Compound, Case, Theory, Remark, Arrhenius activation energy of the reaction from the adsorbed state (250 °C) [eV], Log10 of the rate constant of the reaction from the adsorbed state in s⁻¹ (250 °C), Log10 of the reverse rate constant in s⁻¹ (250 °C), Log10 of the reaction probability per collision (250 °C)
"amorphous HfO2 with 6.7 OH per nm², carrying the product of Mo(CO)6 → Mo(CO)5* + CO", "reaction Mo(CO)5* + H2 → Mo(CO)4(H2)* + CO, 1.19 nm² cell, gas at 10 Pa", transition-state theory on ωB97M-V//r2SCAN+rVV10, not checked against measurements; one patch of a glass that a learned potential made; the ligand could probably leave far faster unaided, 0.99, 5.9, 11.1, -7.2